Relaxed structures from a DFT study of interstitial Ni at the C core of the basal 90° Shockley partial in SiC (P63mc)

They can include metastable forms and reference structures, such as a clean host or a free molecule. Learned potentials proposed many of the starting structures, and made any amorphous part.

The defect in the dipole's cell (C448NiSi448, charge -2), relaxed in r2SCAN:
897
Lattice="19.5304 -20.1947 -1.4829 17.7455 20.1947 1.5496 0 0 12.3107" pbc="T T T"
C 19.1 -17.97 0.008
Si 20.891 -17.345 0.004
C 15.692 -15.424 0.02
C 20.982 -15.45 0.016
Si 17.461 -14.803 0.02
Si 22.772 -14.822 0.017
C 17.502 -12.908 0.029
C 22.816 -12.917 0.032
Si 15.737 -12.28 0.03
Si 21.042 -12.284 0.032
Si 26.389 -12.31 0.046
C 10.431 -10.418 0.03
C 15.739 -10.399 0.038
C 21.055 -10.389 0.041
C 26.402 -10.393 0.05
Si 13.966 -9.785 0.037
Si 19.275 -9.76 0.041
Si 24.622 -9.74 0.046
C 8.652 -7.95 0.014
C 13.947 -7.905 0.046
C 19.255 -7.864 0.05
Si 10.425 -7.359 0.038
C 31.815 -5.318 0.048
Si 6.928 -4.863 0.003
Si 28.183 -4.553 0.048
C 6.978 -3 -0.004
C 33.74 -2.814 0.033
C 28.173 -2.587 0.039
Si 5.291 -2.257 -0.045
Si 31.968 -2.143 0.031
C 24.619 -7.827 0.052
C 29.974 -7.823 0.055
Si 15.703 -7.264 0.051
Si 21.028 -7.227 0.052
Si 26.404 -7.165 0.054
C 10.421 -5.504 0.05
C 15.654 -5.381 0.065
C 20.973 -5.339 0.061
C 26.387 -5.25 0.058
Si 12.159 -4.833 0.061
Si 17.403 -4.73 0.065
Si 22.744 -4.686 0.062
C 12.129 -2.951 0.084
C 17.29 -2.839 0.078
C 22.621 -2.798 0.07
Si 10.379 -2.445 0.053
Si 15.501 -2.224 0.09
Si 20.801 -2.183 0.071
Si 26.212 -2.051 0.071
C 15.275 -0.339 0.114
C 20.564 -0.303 0.077
C 25.784 -0.223 0.111
Si 18.773 0.321 0.081
Si 24.028 0.36 0.084
Ni 9.535 -0.5 0.227
Si 13.454 0.267 0.157
C 7.932 -0.512 1.385
C 7.785 -5.49 1.543
C 4.413 -2.881 1.5
Si 7.843 -2.338 1.513
Si 2.688 -2.216 1.499
C 2.856 -0.319 1.484
C 29.661 -0.185 1.516
Si 4.646 0.295 1.469
Si 31.419 0.38 1.545
C 4.904 2.188 1.481
Si 6.744 2.786 1.484
C 6.806 4.689 1.511
C 8.636 7.215 1.55
Si 10.43 10.443 1.543
C 15.8 12.308 1.542
C 21.1 12.283 1.547
Si 17.584 12.931 1.541
Si 22.871 12.885 1.549
Si 12.242 12.979 1.538
C 17.644 14.823 1.529
C 22.903 14.761 1.536
Si 14.097 15.487 1.528
Si 19.432 15.452 1.526
C 19.551 17.349 1.504
Si 17.804 17.995 1.508
Si 18.239 -17.334 1.55
C 23.649 -15.461 1.557
C 18.329 -15.44 1.557
Si 14.831 -14.782 1.56
Si 20.107 -14.811 1.557
C 14.859 -12.895 1.567
C 20.153 -12.911 1.568
C 25.486 -12.934 1.582
Si 13.091 -12.279 1.568
Si 18.383 -12.283 1.569
Si 23.711 -12.286 1.574
C 13.09 -10.409 1.574
C 18.392 -10.394 1.578
C 23.727 -10.383 1.583
Si 11.315 -9.812 1.57
Si 16.616 -9.768 1.579
Si 21.944 -9.749 1.582
Si 27.293 -9.738 1.591
C 11.306 -7.946 1.575
C 16.594 -7.878 1.588
C 21.932 -7.848 1.589
C 27.299 -7.814 1.592
Si 7.773 -7.35 1.55
Si 13.06 -7.304 1.586
Si 18.358 -7.243 1.59
Si 23.711 -7.202 1.591
Si 29.081 -7.158 1.592
C 13.027 -5.428 1.603
C 18.302 -5.357 1.601
C 23.669 -5.308 1.598
C 29.095 -5.229 1.588
Si 9.543 -4.89 1.584
Si 14.762 -4.756 1.606
Si 20.062 -4.711 1.601
Si 30.926 -4.651 1.585
Si 25.45 -4.632 1.6
C 9.555 -3.029 1.616
C 14.662 -2.864 1.626
C 19.94 -2.821 1.61
C 31.007 -2.759 1.574
C 25.348 -2.744 1.609
Si 12.878 -2.263 1.646
Si 18.138 -2.201 1.616
Si 34.666 -2.185 1.569
Si 23.491 -2.146 1.609
Si 29.212 -2.022 1.566
C 17.923 -0.317 1.624
C 23.187 -0.277 1.621
C 34.883 -0.292 1.556
Si 16.119 0.306 1.642
Si 21.412 0.337 1.614
Si 36.673 0.331 1.553
C 10.495 2.091 1.637
C 15.939 2.2 1.616
C 21.245 2.231 1.602
C 31.592 2.275 1.56
C 26.427 2.383 1.597
Si 12.296 2.76 1.621
Si 17.704 2.836 1.605
Si 22.991 2.871 1.599
Si 33.355 2.878 1.562
Si 28.164 3.003 1.566
C 12.233 4.666 1.586
C 17.615 4.726 1.588
C 22.921 4.761 1.587
C 28.18 4.865 1.571
Si 8.621 5.279 1.554
Si 14.018 5.328 1.584
Si 19.383 5.364 1.585
Si 24.67 5.42 1.584
Si 29.947 5.441 1.571
C 13.991 7.237 1.569
C 19.34 7.259 1.573
C 24.644 7.298 1.577
C 29.956 7.317 1.577
Si 12.202 7.861 1.562
Si 17.56 7.878 1.57
Si 22.873 7.89 1.574
Si 28.18 7.913 1.576
C 12.206 9.775 1.55
C 17.551 9.77 1.558
C 22.858 9.767 1.565
Si 15.777 10.407 1.553
Si 21.091 10.395 1.56
Si 26.4 10.376 1.571
C 12.577 -0.388 1.717
Si 26.645 0.512 1.664
Si 10.662 0.174 1.878
Si 7.33 0.226 2.888
C 6.99 -2.99 3.046
Si 5.306 -2.253 3.033
C 5.499 -0.352 2.993
Si 2.026 0.323 3.026
Si 28.798 0.531 3.042
C 7.638 2.123 3.016
C 2.223 2.216 3.028
Si 4.032 2.837 3.022
Si 5.921 5.348 3.049
C 19.097 -17.968 3.09
Si 20.887 -17.341 3.086
C 15.692 -15.424 3.098
C 20.98 -15.446 3.096
Si 17.46 -14.803 3.098
Si 22.769 -14.817 3.097
C 17.502 -12.907 3.107
C 22.814 -12.913 3.111
Si 15.736 -12.28 3.108
Si 21.041 -12.282 3.11
Si 26.388 -12.302 3.125
C 10.43 -10.419 3.106
C 15.739 -10.398 3.115
C 21.054 -10.388 3.118
C 26.401 -10.389 3.128
Si 13.965 -9.785 3.114
Si 19.275 -9.759 3.119
Si 24.621 -9.738 3.124
C 8.651 -7.953 3.092
C 13.947 -7.904 3.122
C 19.255 -7.864 3.127
C 24.619 -7.825 3.13
C 29.974 -7.822 3.133
Si 10.421 -7.353 3.109
Si 15.702 -7.263 3.128
Si 21.028 -7.227 3.129
Si 26.404 -7.164 3.132
C 10.411 -5.497 3.121
C 15.653 -5.379 3.141
C 20.974 -5.339 3.138
C 31.815 -5.318 3.126
C 26.388 -5.25 3.136
Si 6.929 -4.852 3.071
Si 12.141 -4.817 3.142
Si 17.401 -4.729 3.141
Si 22.745 -4.686 3.139
Si 28.183 -4.553 3.126
C 22.622 -2.798 3.147
C 33.741 -2.813 3.112
C 28.174 -2.587 3.116
Si 20.803 -2.183 3.148
Si 26.213 -2.051 3.148
Si 31.968 -2.143 3.109
C 32.257 -0.262 3.087
Si 34.035 0.346 3.095
C 18.605 2.216 3.144
C 34.207 2.239 3.1
C 23.859 2.258 3.139
C 29.009 2.398 3.099
Si 9.521 2.684 3.135
Si 20.36 2.851 3.139
Si 25.574 2.95 3.135
Si 30.761 2.932 3.101
C 9.518 4.623 3.112
C 14.935 4.709 3.127
C 20.276 4.74 3.126
C 25.546 4.825 3.123
C 30.815 4.815 3.109
Si 11.315 5.292 3.118
Si 16.711 5.352 3.124
Si 22.036 5.378 3.124
Si 27.303 5.454 3.112
C 11.309 7.217 3.103
C 16.671 7.252 3.11
C 21.997 7.268 3.114
C 27.296 7.323 3.114
Si 9.53 7.868 3.09
Si 14.885 7.872 3.106
Si 20.223 7.881 3.11
Si 25.522 7.905 3.114
C 9.537 9.79 3.082
C 14.882 9.771 3.094
C 20.208 9.767 3.1
C 25.513 9.772 3.109
Si 13.104 10.418 3.088
Si 18.439 10.402 3.095
Si 23.741 10.384 3.103
C 13.127 12.327 3.079
C 18.457 12.298 3.083
C 23.743 12.261 3.091
Si 14.918 12.945 3.079
Si 20.232 12.916 3.083
C 14.976 14.839 3.069
C 20.283 14.805 3.07
Si 22.061 15.419 3.072
Si 16.775 15.465 3.066
C 16.895 17.361 3.052
C 12.081 -2.931 3.175
C 17.286 -2.837 3.153
Si 10.313 -2.39 3.206
Si 15.494 -2.22 3.164
C 15.262 -0.335 3.185
C 20.566 -0.302 3.152
C 25.786 -0.223 3.189
Si 13.429 0.273 3.223
Si 18.777 0.322 3.155
Si 24.029 0.36 3.162
C 13.244 2.166 3.165
Si 15.02 2.816 3.15
C 9.87 -0.572 3.535
C 8.285 -0.549 4.221
Si 7.881 -2.385 4.549
Si 4.689 0.302 4.526
Si 6.752 2.796 4.545
Si 18.236 -17.332 4.629
C 23.65 -15.458 4.634
C 18.328 -15.438 4.636
Si 14.83 -14.782 4.638
Si 20.105 -14.808 4.636
C 14.859 -12.895 4.645
C 20.152 -12.909 4.647
Si 13.091 -12.279 4.645
Si 18.383 -12.283 4.647
Si 11.314 -9.811 4.645
C 11.305 -7.945 4.647
Si 7.769 -7.354 4.626
C 7.78 -5.499 4.615
C 4.42 -2.88 4.575
Si 2.696 -2.214 4.576
Si 29.211 -2.022 4.644
C 2.884 -0.316 4.559
C 34.88 -0.292 4.638
C 29.66 -0.185 4.593
Si 36.667 0.333 4.639
Si 31.417 0.381 4.623
C 4.912 2.197 4.555
C 31.591 2.275 4.638
Si 33.355 2.879 4.64
Si 28.164 3.003 4.644
C 6.808 4.698 4.588
C 28.179 4.865 4.648
Si 8.621 5.294 4.634
Si 29.947 5.441 4.649
C 8.635 7.225 4.63
C 13.992 7.239 4.647
Si 12.204 7.866 4.64
Si 17.561 7.879 4.647
C 12.206 9.778 4.628
C 17.551 9.77 4.636
C 22.858 9.766 4.642
Si 10.43 10.445 4.621
Si 15.776 10.407 4.631
Si 21.091 10.394 4.637
Si 26.4 10.375 4.648
C 15.799 12.308 4.62
C 21.099 12.282 4.624
Si 17.582 12.93 4.62
Si 22.871 12.884 4.627
Si 12.242 12.98 4.616
C 17.641 14.822 4.609
C 22.904 14.759 4.614
Si 19.428 15.449 4.607
Si 14.098 15.487 4.606
C 19.541 17.346 4.592
Si 17.797 17.995 4.592
C 17.981 19.891 4.582
C 25.486 -12.929 4.659
Si 23.71 -12.283 4.653
C 13.09 -10.409 4.65
C 18.391 -10.394 4.656
C 23.726 -10.382 4.661
Si 16.616 -9.768 4.656
Si 21.944 -9.748 4.659
Si 27.293 -9.737 4.669
C 16.594 -7.878 4.664
C 21.931 -7.848 4.667
C 27.298 -7.813 4.671
Si 13.059 -7.303 4.66
Si 18.358 -7.243 4.667
Si 23.711 -7.201 4.669
Si 29.081 -7.157 4.671
C 13.026 -5.428 4.674
C 18.303 -5.357 4.677
C 23.669 -5.308 4.676
C 29.095 -5.229 4.666
Si 9.542 -4.918 4.667
Si 14.761 -4.756 4.68
Si 20.063 -4.711 4.678
Si 30.926 -4.651 4.663
Si 25.45 -4.632 4.677
C 9.554 -3.09 4.716
C 14.662 -2.863 4.7
C 19.941 -2.821 4.686
C 31.006 -2.759 4.652
C 25.348 -2.744 4.686
Si 12.879 -2.262 4.716
Si 18.14 -2.201 4.689
Si 34.665 -2.184 4.65
Si 23.491 -2.146 4.686
C 17.927 -0.316 4.694
C 23.188 -0.277 4.698
Si 16.126 0.308 4.706
Si 21.413 0.337 4.69
Si 26.644 0.512 4.744
C 10.509 2.088 4.707
C 15.943 2.202 4.689
C 21.245 2.232 4.679
C 26.427 2.383 4.675
Si 12.306 2.769 4.693
Si 17.706 2.838 4.68
Si 22.991 2.871 4.676
C 12.237 4.672 4.663
C 17.616 4.728 4.665
C 22.921 4.761 4.664
Si 14.022 5.332 4.661
Si 19.384 5.365 4.662
Si 24.67 5.42 4.661
C 19.34 7.259 4.651
C 24.644 7.298 4.654
C 29.956 7.317 4.655
Si 22.873 7.89 4.651
Si 28.18 7.912 4.654
C 12.589 -0.378 4.79
Si 10.712 0.189 4.928
Si 7.482 0.219 5.803
C 5.607 -0.353 6.006
Si 6.935 -4.852 6.14
C 7.008 -2.98 6.106
Si 5.329 -2.251 6.091
Si 2.049 0.325 6.098
Si 28.796 0.531 6.12
C 7.675 2.121 6.057
C 2.229 2.219 6.105
Si 4.038 2.84 6.093
Si 5.921 5.356 6.122
C 14.976 14.839 6.148
C 20.285 14.804 6.148
Si 22.064 15.419 6.147
Si 16.774 15.465 6.146
C 16.893 17.361 6.135
C 19.097 -17.967 6.165
Si 20.888 -17.339 6.16
C 15.691 -15.424 6.176
C 20.98 -15.445 6.172
Si 17.459 -14.802 6.176
Si 22.77 -14.817 6.174
C 17.502 -12.907 6.185
C 22.815 -12.914 6.189
Si 15.736 -12.28 6.185
Si 21.041 -12.282 6.188
Si 26.389 -12.305 6.204
C 10.43 -10.419 6.183
C 15.739 -10.399 6.192
C 21.054 -10.388 6.196
C 26.401 -10.39 6.206
Si 13.966 -9.786 6.19
Si 19.275 -9.759 6.196
Si 24.622 -9.739 6.202
C 8.651 -7.952 6.17
C 13.948 -7.905 6.197
C 19.255 -7.864 6.204
C 24.619 -7.826 6.208
C 29.974 -7.822 6.211
Si 10.425 -7.364 6.188
Si 15.703 -7.264 6.203
Si 21.028 -7.227 6.207
Si 26.404 -7.164 6.21
C 10.42 -5.513 6.2
C 15.655 -5.38 6.214
C 20.974 -5.339 6.215
C 31.814 -5.318 6.204
C 26.387 -5.25 6.214
Si 12.149 -4.826 6.215
Si 17.404 -4.73 6.217
Si 22.745 -4.686 6.217
Si 28.183 -4.553 6.204
C 12.099 -2.941 6.247
C 17.292 -2.838 6.227
C 22.622 -2.798 6.224
C 33.738 -2.814 6.191
C 28.173 -2.586 6.194
Si 15.505 -2.222 6.234
Si 20.803 -2.183 6.224
Si 26.212 -2.051 6.226
Si 31.966 -2.142 6.187
C 15.288 -0.336 6.249
C 20.568 -0.303 6.229
C 32.254 -0.262 6.166
Si 18.779 0.322 6.23
Si 34.031 0.347 6.174
Si 24.027 0.36 6.24
C 13.259 2.171 6.236
C 18.606 2.216 6.221
C 34.205 2.24 6.179
C 23.859 2.258 6.217
C 29.009 2.398 6.177
Si 9.549 2.699 6.198
Si 15.031 2.821 6.225
Si 20.361 2.851 6.216
Si 25.574 2.95 6.213
Si 30.76 2.932 6.178
C 9.527 4.632 6.187
C 14.94 4.712 6.204
C 20.276 4.74 6.203
C 25.546 4.825 6.201
C 30.815 4.815 6.186
Si 11.322 5.3 6.195
Si 16.715 5.355 6.201
Si 22.036 5.378 6.201
Si 27.303 5.454 6.19
C 11.311 7.222 6.181
C 16.673 7.253 6.188
C 21.997 7.268 6.192
C 27.295 7.322 6.191
Si 9.532 7.872 6.168
Si 14.887 7.874 6.184
Si 20.223 7.882 6.188
Si 25.522 7.905 6.192
C 9.538 9.792 6.16
C 14.883 9.772 6.172
C 20.208 9.767 6.178
C 25.513 9.771 6.187
Si 13.105 10.419 6.166
Si 18.439 10.402 6.173
Si 23.74 10.382 6.18
C 13.127 12.328 6.157
C 18.457 12.298 6.161
C 23.741 12.257 6.169
Si 14.918 12.945 6.157
Si 20.233 12.916 6.161
Si 10.337 -2.409 6.264
C 25.784 -0.223 6.267
Si 13.479 0.278 6.279
C 9.922 -0.573 6.538
C 8.35 -0.56 7.167
C 4.449 -2.867 7.65
Si 7.911 -2.377 7.608
Si 2.716 -2.213 7.65
C 2.933 -0.315 7.621
Si 4.759 0.302 7.571
C 4.933 2.196 7.619
Si 6.765 2.806 7.595
Si 18.237 -17.332 7.705
C 23.654 -15.465 7.707
C 18.328 -15.439 7.713
Si 14.83 -14.782 7.716
Si 20.106 -14.809 7.713
C 14.86 -12.895 7.723
C 20.152 -12.91 7.724
C 25.488 -12.939 7.737
Si 13.092 -12.281 7.723
Si 18.383 -12.283 7.725
Si 23.712 -12.288 7.73
C 13.092 -10.411 7.728
C 18.392 -10.394 7.733
C 23.728 -10.385 7.738
Si 11.317 -9.817 7.723
Si 16.616 -9.768 7.733
Si 21.945 -9.75 7.737
Si 27.294 -9.738 7.747
C 11.31 -7.954 7.724
C 16.594 -7.879 7.741
C 21.932 -7.849 7.745
C 27.299 -7.814 7.748
Si 7.77 -7.349 7.704
Si 13.062 -7.309 7.736
Si 18.358 -7.244 7.744
Si 23.712 -7.202 7.747
Si 29.081 -7.158 7.749
C 7.784 -5.487 7.693
C 13.034 -5.434 7.748
C 29.095 -5.229 7.744
Si 9.552 -4.927 7.737
Si 30.925 -4.651 7.741
C 31.005 -2.758 7.73
Si 34.665 -2.184 7.726
Si 29.21 -2.022 7.722
C 34.88 -0.291 7.713
C 29.658 -0.185 7.672
Si 36.668 0.335 7.71
Si 31.416 0.381 7.701
C 31.59 2.275 7.716
Si 33.354 2.879 7.718
Si 28.164 3.003 7.721
C 6.815 4.701 7.653
C 12.244 4.676 7.739
C 17.617 4.728 7.743
C 22.92 4.761 7.742
C 28.179 4.865 7.726
Si 8.629 5.295 7.71
Si 14.027 5.335 7.739
Si 19.384 5.365 7.74
Si 24.67 5.42 7.739
Si 29.946 5.441 7.727
C 8.637 7.225 7.707
C 13.994 7.241 7.725
C 19.341 7.259 7.729
C 24.644 7.298 7.732
C 29.956 7.317 7.732
Si 12.206 7.867 7.718
Si 17.562 7.88 7.726
Si 22.873 7.89 7.73
Si 28.18 7.912 7.731
C 12.207 9.779 7.707
C 17.552 9.771 7.714
C 22.858 9.766 7.721
Si 10.43 10.445 7.7
Si 15.777 10.408 7.709
Si 21.091 10.395 7.715
Si 26.399 10.375 7.726
C 15.8 12.308 7.698
C 21.101 12.283 7.702
Si 17.584 12.931 7.698
Si 22.873 12.886 7.704
Si 12.242 12.98 7.694
C 17.644 14.823 7.687
C 22.909 14.763 7.69
Si 14.097 15.487 7.684
Si 19.432 15.451 7.685
C 19.551 17.348 7.671
Si 17.804 17.995 7.671
C 17.995 19.892 7.66
C 18.304 -5.358 7.754
C 23.669 -5.309 7.754
Si 14.77 -4.761 7.756
Si 20.064 -4.712 7.755
Si 25.45 -4.632 7.755
C 9.576 -3.093 7.776
C 14.681 -2.869 7.772
C 19.943 -2.822 7.763
C 25.347 -2.744 7.764
Si 12.908 -2.272 7.781
Si 18.144 -2.202 7.765
Si 23.49 -2.146 7.764
C 12.668 -0.383 7.829
C 17.934 -0.317 7.771
C 23.186 -0.277 7.776
Si 16.139 0.308 7.78
Si 21.411 0.337 7.769
Si 26.643 0.512 7.821
C 10.535 2.081 7.764
C 15.946 2.202 7.766
C 21.244 2.231 7.757
C 26.427 2.383 7.752
Si 12.324 2.776 7.767
Si 17.708 2.838 7.759
Si 22.99 2.871 7.754
Si 10.849 0.183 7.894
Si 7.501 0.307 8.726
C 5.665 -0.343 9.085
C 7.683 2.155 9.119
C 19.101 -17.969 9.24
Si 20.892 -17.344 9.235
C 20.983 -15.449 9.249
C 8.652 -7.952 9.246
Si 6.952 -4.831 9.224
C 7.058 -2.928 9.21
Si 5.359 -2.24 9.175
C 32.255 -0.262 9.243
Si 2.051 0.325 9.155
Si 28.795 0.531 9.199
C 2.232 2.218 9.173
Si 4.043 2.834 9.164
Si 5.927 5.341 9.201
Si 9.532 7.869 9.247
C 9.538 9.79 9.239
Si 13.105 10.418 9.245
C 13.127 12.327 9.235
C 18.46 12.3 9.239
C 23.743 12.261 9.247
Si 14.919 12.945 9.235
Si 20.237 12.919 9.238
C 14.976 14.839 9.225
C 20.294 14.809 9.225
Si 22.075 15.428 9.223
Si 16.775 15.465 9.223
C 16.893 17.361 9.209
C 15.692 -15.424 9.253
Si 17.46 -14.803 9.254
Si 22.773 -14.823 9.25
C 17.502 -12.908 9.262
C 22.815 -12.918 9.265
Si 15.737 -12.28 9.263
Si 21.042 -12.283 9.265
Si 26.39 -12.31 9.281
C 10.431 -10.419 9.262
C 15.74 -10.399 9.27
C 21.055 -10.389 9.274
C 26.402 -10.394 9.283
Si 13.966 -9.787 9.269
Si 19.275 -9.76 9.274
Si 24.622 -9.741 9.28
C 13.948 -7.907 9.276
C 19.255 -7.864 9.283
C 24.619 -7.827 9.285
C 29.974 -7.822 9.289
Si 10.43 -7.372 9.262
Si 15.704 -7.266 9.281
Si 21.028 -7.227 9.285
Si 26.404 -7.165 9.288
C 10.43 -5.525 9.269
C 15.658 -5.383 9.293
C 20.973 -5.339 9.293
C 26.387 -5.25 9.292
C 31.814 -5.318 9.281
Si 12.162 -4.84 9.29
Si 17.407 -4.731 9.295
Si 22.744 -4.686 9.295
Si 28.183 -4.553 9.282
C 12.13 -2.954 9.317
C 17.299 -2.84 9.305
C 22.621 -2.798 9.303
C 33.739 -2.814 9.267
C 28.173 -2.586 9.272
Si 10.374 -2.46 9.315
Si 15.515 -2.225 9.311
Si 20.802 -2.184 9.304
Si 26.212 -2.051 9.304
Si 31.967 -2.142 9.264
C 15.306 -0.339 9.324
C 20.564 -0.303 9.309
C 25.783 -0.223 9.345
Si 18.774 0.321 9.312
Si 34.033 0.347 9.25
Si 24.026 0.36 9.318
C 13.261 2.166 9.315
C 18.604 2.215 9.301
C 34.206 2.241 9.256
C 23.858 2.258 9.295
C 29.008 2.398 9.255
Si 9.57 2.691 9.267
Si 15.031 2.819 9.304
Si 20.36 2.85 9.295
Si 25.574 2.95 9.29
Si 30.76 2.932 9.256
C 9.536 4.624 9.261
C 14.94 4.711 9.282
C 20.276 4.739 9.282
C 25.546 4.825 9.279
C 30.815 4.815 9.264
Si 11.326 5.298 9.273
Si 16.715 5.354 9.28
Si 22.036 5.378 9.279
Si 27.303 5.454 9.268
C 11.313 7.22 9.258
C 16.673 7.253 9.266
C 21.997 7.268 9.27
C 27.296 7.323 9.269
Si 14.887 7.873 9.263
Si 20.223 7.882 9.267
Si 25.522 7.904 9.27
C 14.883 9.771 9.25
C 20.209 9.769 9.256
C 25.513 9.771 9.265
Si 18.44 10.404 9.251
Si 23.741 10.384 9.258
C 10.141 -0.566 9.44
Si 13.507 0.275 9.35
C 8.761 -0.341 9.821
Si 4.717 0.301 10.642
C 4.437 -2.869 10.713
Si 2.706 -2.212 10.716
C 2.902 -0.316 10.674
C 29.66 -0.185 10.75
C 4.922 2.186 10.693
Si 6.761 2.762 10.695
C 6.817 4.674 10.734
C 19.552 17.348 10.737
Si 17.805 17.996 10.741
C 17.997 19.892 10.723
Si 18.239 -17.334 10.782
C 23.653 -15.469 10.785
C 18.329 -15.44 10.79
Si 14.831 -14.782 10.793
Si 20.108 -14.811 10.79
C 14.86 -12.895 10.801
C 20.153 -12.911 10.802
C 25.488 -12.942 10.812
Si 13.091 -12.28 10.801
Si 18.384 -12.284 10.803
Si 23.713 -12.29 10.807
C 13.091 -10.409 10.806
C 18.392 -10.394 10.811
C 23.728 -10.386 10.816
Si 11.315 -9.813 10.804
Si 16.616 -9.768 10.812
Si 21.945 -9.751 10.815
Si 27.293 -9.74 10.824
C 11.307 -7.948 10.808
C 16.594 -7.878 10.821
C 21.932 -7.849 10.822
C 27.299 -7.815 10.826
Si 7.77 -7.352 10.781
Si 13.062 -7.309 10.817
Si 18.358 -7.244 10.823
Si 23.712 -7.202 10.825
Si 29.081 -7.158 10.826
C 7.785 -5.491 10.774
C 13.036 -5.436 10.83
C 18.302 -5.358 10.834
C 23.668 -5.309 10.832
C 29.095 -5.229 10.821
Si 9.562 -4.949 10.806
Si 14.774 -4.764 10.836
Si 20.063 -4.712 10.834
Si 30.925 -4.651 10.818
Si 25.45 -4.632 10.833
C 9.594 -3.126 10.825
C 19.941 -2.822 10.843
C 31.006 -2.759 10.807
C 25.347 -2.744 10.842
Si 7.904 -2.462 10.824
Si 18.14 -2.203 10.848
Si 34.667 -2.184 10.802
Si 23.49 -2.146 10.842
Si 29.211 -2.022 10.8
C 34.884 -0.292 10.788
Si 21.41 0.337 10.848
Si 36.674 0.333 10.783
Si 31.417 0.381 10.779
C 10.526 2.05 10.844
C 15.94 2.199 10.849
C 21.244 2.231 10.835
C 31.591 2.275 10.794
C 26.427 2.384 10.83
Si 12.314 2.761 10.848
Si 17.705 2.836 10.839
Si 22.99 2.871 10.832
Si 33.354 2.879 10.796
Si 28.164 3.003 10.799
C 12.239 4.665 10.818
C 17.615 4.726 10.821
C 22.92 4.761 10.82
C 28.179 4.865 10.804
Si 8.626 5.278 10.788
Si 14.023 5.329 10.818
Si 19.383 5.364 10.818
Si 24.67 5.42 10.817
Si 29.946 5.441 10.805
C 8.637 7.215 10.783
C 13.992 7.237 10.803
C 19.34 7.259 10.807
C 24.644 7.298 10.81
C 29.956 7.317 10.81
Si 12.204 7.863 10.797
Si 17.561 7.879 10.804
Si 22.873 7.89 10.807
Si 28.18 7.912 10.809
C 12.207 9.776 10.785
C 17.552 9.771 10.792
C 22.859 9.767 10.798
Si 10.43 10.444 10.778
Si 15.777 10.407 10.787
Si 21.093 10.398 10.793
Si 26.399 10.375 10.803
C 15.801 12.308 10.775
C 21.106 12.289 10.78
Si 17.584 12.932 10.775
Si 22.879 12.893 10.782
Si 12.242 12.979 10.772
C 17.645 14.823 10.763
C 22.923 14.778 10.767
Si 14.097 15.488 10.762
Si 19.433 15.452 10.759
C 14.693 -2.875 10.851
Si 12.928 -2.283 10.862
C 12.718 -0.4 10.901
C 17.925 -0.318 10.856
C 23.186 -0.277 10.854
Si 16.124 0.305 10.872
Si 26.644 0.512 10.897
Si 10.914 0.108 10.986
C 8.272 -0.635 11.072
C 5.41 -0.358 12.211
Si 2.049 0.319 12.237
C 7.617 2.105 12.247
Si 4.041 2.827 12.247
C 32.257 -0.262 12.32
Si 7.175 0.222 12.255
Si 34.035 0.347 12.327
Si 28.797 0.531 12.277
C 2.232 2.212 12.252
C 34.208 2.24 12.333
C 29.009 2.399 12.332
Si 30.76 2.933 12.334
C 9.519 4.599 12.337
C 30.815 4.815 12.342
Si 5.926 5.336 12.277
Si 27.303 5.454 12.345
C 11.308 7.211 12.335
C 16.671 7.251 12.344
C 21.997 7.268 12.347
C 27.296 7.323 12.347
Si 9.53 7.865 12.323
Si 14.885 7.871 12.34
Si 20.223 7.882 12.343
Si 25.522 7.905 12.348
C 9.538 9.788 12.315
C 14.882 9.77 12.327
C 20.209 9.768 12.332
C 25.513 9.772 12.343
Si 13.105 10.417 12.322
Si 18.44 10.403 12.328
Si 23.741 10.384 12.335
C 13.127 12.327 12.312
C 18.46 12.3 12.316
C 23.742 12.261 12.324
Si 14.919 12.945 12.312
Si 20.236 12.919 12.316
C 14.977 14.839 12.302
C 20.292 14.809 12.301
Si 22.072 15.426 12.298
Si 16.776 15.465 12.299
C 16.895 17.361 12.284
C 13.243 2.16 12.401
C 18.604 2.215 12.379
C 23.859 2.258 12.372
Si 9.529 2.642 12.357
Si 15.021 2.813 12.385
Si 20.359 2.85 12.373
Si 25.574 2.95 12.368
C 14.935 4.706 12.361
C 20.275 4.739 12.359
C 25.546 4.825 12.357
Si 11.314 5.283 12.35
Si 16.711 5.351 12.357
Si 22.035 5.378 12.357
C 17.995 19.89 13.801
